Calculated properties

Cd6S5Se [P3m1, #156]
functional: SevenNet-0 (machine-learned potential)
C44: 10.52 GPa
Poisson's ratio from the Hill-averaged bulk and shear moduli: 0.386
speed of sound (longitudinal, polycrystalline): 3.702 km s⁻¹
transverse wave speed cT in a polycrystalline solid: 1.596 km s⁻¹
Debye temperature from elastic constants: 179.3 K

Co8NbTa3 [R3m, #160]
functional: PET-OMat-S (machine-learned potential)
C44: 107.8 GPa
Poisson's ratio from the Hill-averaged bulk and shear moduli: 0.270
speed of sound (longitudinal, polycrystalline): 5.492 km s⁻¹
transverse wave speed cT in a polycrystalline solid: 3.081 km s⁻¹
Debye temperature from elastic constants: 438.3 K